DFT results

crystal	symmetry	case	functional	remark	result
A15 V3Ge	Pm-3n	Mg substituting for Ge, 1 in 8	BLYP	-	density of states within about 0.4 eV of the Fermi level 1.328 states/eV per atom
In3Ga2As2Sb3	C2	point defect Se_As (next to 4 In), sublattice concentration 1/6	HSE06	-	substitution energy 0.16 eV
La2MnIr3Si4	P-4m2	neutral Ir vacancy (4-fold site), 30-atom cell	r2SCAN	-	mean outward shift of the defect site's first shell of neighbours 0.142 Å; largest shift of a host atom 0.153 Å
LaAu2GaSn	P4/nmm	(100) surface plane, 6.8 Å slab	optB88-vdW	-	work function 3.90 eV
Pd5Sn	Cmmm	neutral Sn-on-Pd antisite (site 1 of 3), 36-atom cell, Pd-rich	PBEsol	-	formation energy 1.82 eV
K2NiF4-type C2S	I4/mmm	point defect Au_Ca, sublattice concentration 1/10	r2SCAN	-	lattice constant a 3.564 Å; lattice constant c 11.75 Å; mean distance from the doped site to its 9 nearest neighbours 2.576 Å; change in volume per atom 0.241 %
SrMg4AgZn2	R-3m	neutral point defect Zn_i, pure-element reservoirs, 32-atom supercell	LDA	doubtful: it includes the strain energy of another functional's geometry	formation energy -0.65 eV
HfTi6Sn4	R-3m	(10-11) surface, 14.3 Å film	PBEsol	-	surface energy 1.79 J/m2